r2SCAN gives the (100) FeMnB surface in C2/m, no. 12 a surface energy γ of 2.3 J/m^2. r2SCAN predicts that the (11-1) CuNiSc2 surface in P21/m, no. 11 (non-spin-polarized) has a surface energy γ of 1.5 J/m^2. r2SCAN gives the (331) AlRh2Li surface in Fm-3m, no. 225 a surface energy γ of 2.0 J/m^2. r2SCAN gives the (331) ordered Cs0.5Li0.5Sn surface in Fd-3m, no. 227 (remark: may be polar) a surface energy γ of 0.4 J/m^2. r2SCAN gives the (331) surface of Mn2TiSi in Fm-3m a surface energy γ of 2.1 J/m^2. r2SCAN gives the (210) CdTe surface in Pbca, no. 61 a surface energy γ of 0.2 J/m^2. r2SCAN predicts that the (112) SnInCr2Ti4 surface in P-4m2, no. 115 has a surface energy γ of 1.7 J/m^2. PBEsol predicts that the (100) Mn4Nb3ZrSb4 surface in P-43m, no. 215 has a surface energy γ of 1.8 J/m^2. r2SCAN predicts that the (110) surface of antifluorite Mg2Ge in Fm-3m has a surface energy γ of 0.8 J/m^2. r2SCAN gives the (001) TiCaN2 surface in Pmmn, no. 59 a surface energy γ of 1.1 J/m^2. PBEsol gives the (110) Co9LaSi4 surface in I4/mcm, no. 140 a surface energy γ of 2.3 J/m^2. r2SCAN predicts that the (100) Co3Fe surface in P4/mmm, no. 123 has a surface energy γ of 2.5 J/m^2. r2SCAN gives the (10-11) GeSeS2 surface in R-3, no. 148 (remark: perhaps lowered by a distortion) a surface energy γ of 0.2 J/m^2. r²SCAN+rVV10 gives the (10-17) ScKTe2 surface in R-3m, no. 166 a surface energy γ of 0.4 J/m^2. r2SCAN gives the (211) surface of SnGe7 in P-43m a surface energy γ of 1.1 J/m^2. r²SCAN+rVV10 gives the (001) Fe2AgLiTe4 surface in I-4, no. 82 a surface energy γ of 0.4 J/m^2. r2SCAN predicts that the (20-21) W4HfC5 surface in P63/mmc, no. 194 has a surface energy γ of 3.4 J/m^2. r2SCAN predicts that the (110) Al4Co8Fe3Zr surface in Pm-3m, no. 221 has a surface energy γ of 2.4 J/m^2. r2SCAN predicts that the (10-10) Be2Sc2C2S surface in P63/mmc, no. 194 has a surface energy γ of 1.1 J/m^2. r²SCAN+U gives the (01-12) surface of LuFe2CrO6 in R3 a surface energy γ of 1.4 J/m^2. r2SCAN predicts that the (110) BaSb2Te4 surface in P21/c, no. 14 has a surface energy γ of 0.3 J/m^2. r2SCAN predicts that the (010) Ni2Nb3Si3 surface in Cmcm, no. 63 (non-spin-polarized) has a surface energy γ of 2.5 J/m^2. r2SCAN predicts that the (001) In3Ti9O2 surface in C2/m, no. 12 has a surface energy γ of 1.5 J/m^2. r2SCAN gives the (100) AlCoMn2 surface in P42/mnm, no. 136 a surface energy γ of 2.0 J/m^2. r2SCAN gives the (201) Sc2BeSiN4 surface in P21, no. 4 a surface energy γ of 1.9 J/m^2. r2SCAN gives the (110) Be3ZnO4 surface in I-42m, no. 121 a surface energy γ of 1.4 J/m^2. r²SCAN+rVV10 gives the (101) SnFr4Te4 surface in I-42m, no. 121 a surface energy γ of 0.2 J/m^2. r²SCAN+rVV10 gives the (211) Fe7Ge surface in Fm-3m, no. 225 a surface energy γ of 2.5 J/m^2. r2SCAN predicts that the (321) Li3PO4 surface in P-43n, no. 218 (remark: perhaps lowered by a distortion) has a surface energy γ of 0.6 J/m^2. r2SCAN gives the (112) surface of α-CsHF2 in I4/mcm a surface energy γ of 0.2 J/m^2. r2SCAN gives the (102) ZnPdMn surface in P4/mmm, no. 123 a surface energy γ of 1.5 J/m^2. r2SCAN predicts that the (221) B2 CoTi surface has a surface energy γ of 2.6 J/m^2.